First-principles data

Gd$_4$Zr$_3$O$_{12}$ (No. 2) by r2SCAN → highest phonon frequency 728 cm-1, mean phonon frequency 326 cm-1, Debye temperature of the mean phonon frequency 625 K, widest phonon gap 16 cm-1, zero point energy 60.6 meV/atom, isochoric specific heat at 298 K 0.345 J/(g K)
MgTi$_4$(PO$_4$)$_6$ (magnesium titanium phosphate) (No. 148) by r2SCAN → highest phonon frequency 1290 cm-1, highest longitudinal phonon frequency at gamma 1289 cm-1, mean phonon frequency 507 cm-1, Debye temperature of the mean phonon frequency 972 K, widest phonon gap 250 cm-1, zero point energy 94.2 meV/atom
DyZnPO (No. 166) by r2SCAN → highest phonon frequency 569 cm-1, highest longitudinal phonon frequency at gamma 568 cm-1, mean phonon frequency 240 cm-1, Debye temperature of the mean phonon frequency 461 K, widest phonon gap 36 cm-1, zero point energy 44.7 meV/atom
CsPSeS$_2$ (No. 71) by r2SCAN+rVV10 → highest phonon frequency 676 cm-1, highest longitudinal phonon frequency at gamma 676 cm-1, mean phonon frequency 204 cm-1, Debye temperature of the mean phonon frequency 392 K, widest phonon gap 100 cm-1, zero point energy 38.0 meV/atom